First-principles data

We ran r²SCAN+rVV10 on the reaction Si-N + H2S → Si-SH + H-N of one molecule with one Si-N bond in amorphous Si3N4 (lowest found in a search over such bonds) (remark: barely checked against measurements; a learned potential made the glass; probably about 0.2 eV too low, to judge by coupled cluster on molecules; the molecule may have easier ways to react) and found that its relative TS energy ΔE$_{TS}$ (w.r.t. the gas-phase reactant and guest-free glass) is 3.30 eV. When gaseous Sn(CH2tBu)Cl3 (name: trichloro(neopentyl)tin) is calculated with B2GP-PLYP-D3(BJ)//ωB97X-D3(BJ) (remark: not checked against measurements; the ion is at best metastable), the IE_ad is 9.65 eV. We ran RPBE//rev-vdW-DF2 on the surface step MoBr$_{2}$* + H* ⟶ MoBr* + HBr* on Mo$_{3}$Si(110) terminated by Si (remark: this method puts whole depositions too far uphill) and found that its reaction energy for separately adsorbed reactants and products is 0.93 eV. When the gas-phase reaction WCl6 → WCl5 + Cl is calculated with a collision-limit estimate on ωB97M(2)//PBE0-D3(BJ) with Lindemann falloff (remark: not checked against measurements; spin-orbit coupling is treated only roughly), the upper bound on the rate constant as log10(k/s⁻¹), 300 °C, 100 Pa N$_{2}$ is -1.1.